Simulation summary

La2Pt3Si5 (space group Ibam); r²SCAN; total magnetic moment per atom: 0.0 μ_B/atom
Gd2MgPd2 (space group P4/mbm); r²SCAN; total magnetic moment per atom: 0.0 μ_B/atom
FrRaF3 (space group R-3c); r2SCAN+rVV10; total magnetic moment per atom: 0.0 μ_B/atom
SiNF (space group P3m1); r2SCAN+rVV10; total magnetic moment per atom: 0.0 μ_B/atom
LuNiO3 (space group Pnma); r²SCAN; total magnetic moment per atom: 0.2 μ_B/atom
TlSbSe2 (space group P21/c); r2SCAN+rVV10; total magnetic moment per atom: 0.0 μ_B/atom
Tl3Fe2Cl9 (space group P63/mmc); r2SCAN+U+rVV10; total magnetic moment per atom: 0.0 μ_B/atom
NaGeCl3 (space group R-3); r2SCAN+rVV10; total magnetic moment per atom: 0.0 μ_B/atom
NaCr2F6 (space group P-1); r2SCAN+U (remark: the magnetic order is undecided); total magnetic moment per atom: 0.8 μ_B/atom
Zr2CS (space group P-6m2); r²SCAN; total magnetic moment per atom: 0.0 μ_B/atom
La2NiZn5 (space group P21/m); GGA-PBE; total magnetic moment per atom: 0.0 μ_B/atom
Sn2OTe (space group P21/m); r2SCAN+rVV10; total magnetic moment per atom: 0.0 μ_B/atom
B2O3 (space group Pna21); GGA-PBE; total magnetic moment per atom: 0.0 μ_B/atom
Pb2SnTaSe2 (space group P-6m2); r²SCAN; total magnetic moment per atom: 0.0 μ_B/atom
Pb3S2I2 (space group R-3m); rev-vdW-DF2; total magnetic moment per atom: 0.0 μ_B/atom
Ti2FeRh (space group Fm-3m); r²SCAN; total magnetic moment per atom: 0.2 μ_B/atom